Computed values

Crystal; Symmetry; System; Theory; Remark; Mean electron mass [electron masses]
PbCaSn₂O₆; I4̄2m; -; DFT (PBE); -; 0.39
NaLiSO; P3m1; -; AM05; -; 0.58
SiZr₂TiO₈; P4̄m2; -; DFT (PBE); -; 0.45
W₂Mo₂S₃Te₅; Pm; [100] axis strained uniaxially by +0.75%; DFT-LDA; -; 0.66
Ga₄TeSe₂S; Cm; +2.4% equibiaxial strain in (001); DFT-LDA; doubtful: the gap is so narrow that the bands may be inverted; 0.17
ceria (CeO2); Fm-3m; -; DFT-LDA; doubtful; 3.29
W₂S₃Se; -; 2D sheet; PW91; -; 0.34
YScO₃; P3m1; cell parameters taken from LaScO₃; DFT (PBEsol); -; 0.96
Li3Sb; Fm-3m; -; DFT (PBE); -; 0.36
In₃Se₂S; Cm; -; DFT-LDA; -; 0.07
GeSi₅N₈; I4̄; -0.8% equibiaxial strain in (001); DFT-LDA; -; 0.61
ZrPtS₂Se₂; -; 2D sheet, uniaxially strained by +4.5% along a shortest lattice vector, transverse dimensions unchanged; MS2; -; 0.43